Calculated properties

DD-r2SCAN run on low quartz (SiO2), arsenic–nitrogen defect pair (As_{Si}–N_{O}), lowest-energy structure taken separately for each charge (remark: not checked against measurements) finished: transition level ε(0/+1) measured from the VBM = 3.39 eV, pressure coefficient of the energy separation from the VBM up to the (+1/0) level = 28 meV/GPa, pressure coefficient of the (+1/0) transition level relative to the conduction band, as depth below the CBM = 101 meV/GPa
r2SCAN+rVV10 with HSE06 band edges + a hydrogenic model with r2SCAN's band mass run on alpha-GeTe (space group R3m), Cu on Ge's site (remark: spin-orbit coupling matters here, and is left out; less sure for a partly filled d or f shell; this method missed its lab check) finished: transition level ε(-1/0) measured from the VBM = 0.00 eV, transition level ε(-1/0) measured down from the CBM = 0.72 eV
HSE06 run on zinc-blende GaAs (space group F-43m), Pd on Ga's site (remark: spin-orbit coupling matters here, and is left out; a charge may not be stable; less sure for a partly filled d or f shell; a lower state may be missing) finished: transition level ε(0/+1) measured from the VBM = 0.23 eV, transition level ε(0/+1) measured down from the CBM = 1.13 eV, transition level ε(-1/0) measured from the VBM = 0.60 eV, transition level ε(-1/0) measured down from the CBM = 0.76 eV, transition level ε(-2/-1) measured from the VBM = 1.15 eV, transition level ε(-2/-1) measured down from the CBM = 0.21 eV
r2SCAN+rVV10 run on free-standing 1T-ZrSe2 monolayer with P at the Se site (remark: depends on the cell's size; one charge is never the lowest in HSE06 (negative U); such values missed their lab check) finished: transition level ε(0/+1) measured from the VBM = -0.17 eV, transition level ε(0/+1) measured down from the CBM = 1.01 eV, defect level ε(+1/0) with respect to the vacuum level = -6.16 eV
r2SCAN run on monoclinic HfO2 (space group P21/c), Tc on Hf's site, net spin 0 μB at charge -3 and 1 μB at charge -4, in a metastable form at charge -3 (remark: one charge is never the lowest (negative U); a lower electronic state was found; this method missed its lab check) finished: transition level ε(-4/-3) measured from the VBM = 3.11 eV, transition level ε(-4/-3) measured down from the CBM = 1.48 eV
r2SCAN run on N on O's site in amorphous In-Ga oxide (In:Ga = 1:1), at an O site originally bonded to Ga at 2.02 Å, In at 2.09 Å, In at 2.17 Å, In at 2.33 Å (remark: a learned potential made the glass; not checked against measurements, and a related check on crystals missed; one site in one model) finished: transition level ε(-1/+1) measured from the VBM = 0.50 eV
DD-PBE0 on r2SCAN geometries run on single La impurity in phosphosilicate glass at 1 P : 8 Si, average of the lowest-energy sites of the cells (remark: not checked against measurements; the glass is a bond-switching model) finished: transition level ε(+1/+3) measured from the VBM = 4.86 eV, transition level ε(0/+1) measured from the VBM = 6.83 eV
HSE06 run on wurtzite GaN, aluminum–hydrogen defect pair (Al_{Ga}–H_{i}), lowest-energy structure taken separately for each charge (remark: not checked against measurements) finished: transition level ε(-1/+1) measured from the VBM = 2.77 eV, pressure coefficient of the energy separation from the VBM up to the (+1/-1) level = -11 meV/GPa, pressure coefficient of the (+1/-1) transition level relative to the conduction band, as depth below the CBM = 49 meV/GPa
dielectric-dependent range-separated hybrid r2SCAN run on tin atom replacing molybdenum in a free-standing 2H-MoTe2 monolayer (remark: the defect holds the carrier little better than the perfect sheet does; a charge is only barely stable; such values missed their lab check) finished: transition level ε(-2/-1) measured from the VBM = 1.77 eV, transition level ε(-2/-1) measured down from the CBM = 0.14 eV, defect level ε(-1/-2) with respect to the vacuum level = -3.63 eV
rev-vdW-DF2 run on single-atom Au adsorbate on the S face of unsupported Janus 2H WSSe monolayer (remark: such values missed their lab check) finished: transition level ε(0/+1) measured from the VBM = 0.29 eV, transition level ε(0/+1) measured down from the CBM = 1.45 eV, defect level ε(+1/0) with respect to the vacuum level = -5.35 eV, transition level ε(-1/0) measured from the VBM = 1.60 eV, transition level ε(-1/0) measured down from the CBM = 0.14 eV, defect level ε(0/-1) with respect to the vacuum level = -4.04 eV
HSE06 run on trigonal Te (space group P3121), Br on Te's site (remark: an unsure finite-size correction; spin-orbit coupling matters here, and is left out; a charge may not be stable; this method missed its lab check) finished: transition level ε(0/+1) measured from the VBM = 0.48 eV, transition level ε(0/+1) measured down from the CBM = 0.24 eV, transition level ε(-1/0) measured from the VBM = 0.57 eV, transition level ε(-1/0) measured down from the CBM = 0.16 eV
HSE06 run on GaAl7N8 (space group Cm), tungsten-for-gallium substitution (W_{Ga}), alloy with ordered site occupancies (remark: spin-orbit coupling matters here, and is left out; less sure for a partly filled d or f shell; a charge may not be stable; the host's gap may be too narrow) finished: transition level ε(-2/-1) measured from the VBM = 4.96 eV, transition level ε(-2/-1) measured down from the CBM = 0.27 eV
r2SCAN with HSE06 band edges run on hexagonal La2O3 (space group P-3m1), interstitial boron (B_{i}) (remark: r2SCAN misplaces the host's 4f levels; a lower state may be missing; the host's gap may be too narrow) finished: transition level ε(-1/+3) measured from the VBM = 4.00 eV, transition level ε(-1/+3) measured down from the CBM = 1.28 eV, transition level ε(-3/-1) measured from the VBM = 4.32 eV, transition level ε(-3/-1) measured down from the CBM = 0.97 eV
r2SCAN with HSE06 band edges run on cassiterite (SnO2), interstitial silver (Ag_{i}) (remark: a lower state may be missing; less sure for a partly filled d or f shell; an unsure finite-size correction; the host's gap may be too narrow) finished: transition level ε(+2/+3) measured from the VBM = 0.62 eV, transition level ε(+2/+3) measured down from the CBM = 2.23 eV
r2SCAN+rVV10 run on C adatom on free-standing monolayer 2H-WS2 (remark: the same atoms are lower as another defect; such values missed their lab check) finished: transition level ε(-1/0) measured from the VBM = 2.17 eV, transition level ε(-1/0) measured down from the CBM = -0.20 eV, defect level ε(0/-1) with respect to the vacuum level = -3.78 eV
r2SCAN run on single interstitial In atom in a-Al3O3N, average of the lowest-energy sites of the cells (remark: not checked against measurements; a learned potential made the glass; charge or spin leaves the guest in some cells) finished: transition level ε(0/+1) measured from the VBM = 3.64 eV
DD-r2SCAN run on InGaZnO4 (space group P2/m), vanadium (V, which isn't a vacancy) on Ga's site, with its cations ordered, net spin 1 μB at charge +1 and 2 μB at charge 0 finished: transition level ε(0/+1) measured from the VBM = 2.82 eV, transition level ε(0/+1) measured down from the CBM = 1.26 eV
HSE06 + a hydrogenic model with r2SCAN's band mass run on In3AlAs4 (space group P-43m), interstitial sodium (Na_{i}), alloy with ordered site occupancies (remark: a lower state may be missing; spin-orbit coupling matters here, and is left out; this method missed its lab check) finished: transition level ε(0/+1) measured from the VBM = 1.04 eV, transition level ε(0/+1) measured down from the CBM = 0.00 eV
DD-RSH-CAM run on 1T-HfS2 (space group P-3m1), germanium-for-sulfur substitution (Ge_{S}) (remark: not converged with the cell's size) finished: transition level ε(0/+4) measured from the VBM = 1.37 eV, transition level ε(0/+4) measured down from the CBM = 0.67 eV
r2SCAN with HSE06 band edges run on zinc-blende BP, interstitial chlorine (Cl_{i}) (remark: a lower state may be missing) finished: transition level ε(0/+1) measured from the VBM = 1.37 eV, transition level ε(0/+1) measured down from the CBM = 0.59 eV
r2SCAN with HSE06 band edges run on β-Si3N4 (space group P6_3/m), antimony-for-silicon substitution (Sb_{Si}) (remark: the host's gap may be too narrow; this method missed its lab check) finished: transition level ε(-1/+1) measured from the VBM = 2.87 eV, transition level ε(-1/+1) measured down from the CBM = 2.89 eV
r2SCAN run on β-Ga2O3, nitrogen–nitrogen defect pair (N_{O}–N_{O}), lowest-energy structure taken separately for each charge (remark: its two charges lie on unlike sites or axes; not checked against measurements) finished: transition level ε(0/+2) measured from the VBM = 0.99 eV, pressure coefficient of the energy separation from the VBM up to the (+2/0) level = -8 meV/GPa, pressure coefficient of the (+2/0) transition level relative to the conduction band, as depth below the CBM = 54 meV/GPa
r2SCAN with HSE06 band edges + a polaron self-interaction correction run on HfZrO4 (space group P2_1), boron-for-zirconium substitution (B_{Zr}), alloy with ordered site occupancies (remark: the host's gap may be too narrow; the carriers probably lie mostly on the host's atoms; this method missed its lab check) finished: transition level ε(0/+3) measured from the VBM = 0.90 eV, transition level ε(0/+3) measured down from the CBM = 4.81 eV, transition level ε(-1/0) measured from the VBM = 1.12 eV, transition level ε(-1/0) measured down from the CBM = 4.59 eV
dielectric-dependent range-separated hybrid r2SCAN run on substitutional defect Sb_Ga in an unsupported GaSe sheet one monolayer thick (remark: such values missed their lab check) finished: transition level ε(-1/0) measured from the VBM = 2.75 eV, transition level ε(-1/0) measured down from the CBM = 0.99 eV, defect level ε(0/-1) with respect to the vacuum level = -4.05 eV, transition level ε(-2/-1) measured from the VBM = 3.49 eV, transition level ε(-2/-1) measured down from the CBM = 0.25 eV, defect level ε(-1/-2) with respect to the vacuum level = -3.31 eV
HSE06 run on t-ZrO2, platinum-for-zirconium substitution (Pt_{Zr}) (remark: spin-orbit coupling matters here, and is left out; less sure for a partly filled d or f shell; a charge may not be stable; the host's gap may be too narrow) finished: transition level ε(+4/+5) measured from the VBM = 0.67 eV, transition level ε(+4/+5) measured down from the CBM = 5.07 eV, transition level ε(+3/+4) measured from the VBM = 0.71 eV, transition level ε(+3/+4) measured down from the CBM = 5.03 eV
PBEsol on r2SCAN geometries run on yttrium interstitial in hydrogenated SiCN glass, 39 at.% hydrogen, average of the lowest-energy sites of the cells (remark: not checked against measurements; the glass is a bond-switching model) finished: transition level ε(+1/+3) measured from the VBM = 0.13 eV, transition level ε(0/+1) measured from the VBM = 2.71 eV
HSE06 run on α-Al2O3 (space group R-3c), silver-for-aluminum substitution (Ag_{Al}) (remark: less sure for a partly filled d or f shell; the host's gap may be too narrow) finished: transition level ε(-2/-1) measured from the VBM = 3.71 eV, transition level ε(-2/-1) measured down from the CBM = 4.40 eV
G₀W₀@r2SCAN + r2SCAN relaxation energies run on cubic Y2O3, interstitial silver (Ag_{i}) (remark: a lower state may be missing; less sure for a partly filled d or f shell; the carriers may be the host's own; the host's gap may be too narrow; not converged with the cell's size; not checked against measurements) finished: transition level ε(+1/+2) measured from the VBM = 0.85 eV
HISS run on 4H-SiC, magnesium–vacancy defect pair (Mg_{Si}–V_{C}), hexagonal C site plus cubic (k) Si site, M(q = 0) = 0 μ_B, M(q = -1) = 1 μ_B (remark: this method missed its lab check) finished: transition level ε(-1/0) measured from the VBM = 2.58 eV, transition level ε(-1/0) measured down from the CBM = 1.10 eV
HSE06 run on YAl3N4 (space group Cm), arsenic-for-nitrogen substitution (As_{N}), ordered alloy, Wyckoff position 2a, coordinated by 4 Al at an average distance of 2.02 Å (remark: a lower state may be missing; a charge may not be stable; the carriers may be the host's own; the host's gap may be too narrow) finished: transition level ε(+3/+4) measured from the VBM = 0.07 eV, transition level ε(+3/+4) measured down from the CBM = 3.67 eV
HSE06 run on diamond-cubic Ge (space group Fd-3m), Cu on Ge's site, net spin 1 μB at charge 0 and 2 μB at charge -1 (remark: the spin is unsure) finished: transition level ε(-1/0) measured from the VBM = 0.15 eV, transition level ε(-1/0) measured down from the CBM = 0.64 eV; vs lab value: Ge (Fd-3m): defect level above the valence band 0.04 eV (for Cu, acceptor, first hole), defect level below the conduction band 0.26 eV (for Cu, acceptor)
rev-vdW-DF2 run on V atom occupying the Pt lattice site in an unsupported 1T-PtSe2 monolayer (remark: such values missed their lab check) finished: transition level ε(0/+1) measured from the VBM = 0.13 eV, transition level ε(0/+1) measured down from the CBM = 1.18 eV, defect level ε(+1/0) with respect to the vacuum level = -5.74 eV, transition level ε(-1/0) measured from the VBM = 1.27 eV, transition level ε(-1/0) measured down from the CBM = 0.03 eV, defect level ε(0/-1) with respect to the vacuum level = -4.59 eV